Computed values

Al<sub>2</sub>Zn (space group P-3m1, #164), (10-10) surface plane, 14.5 Å film; DFT (PBEsol); E<sub>vac</sub> − E<sub>F</sub> 4.2 eV
ZrCaSi<sub>2</sub> (space group Amm2, #38); MACE-MPA-0 (machine-learned potential); volume per atom 20 Å^3/atom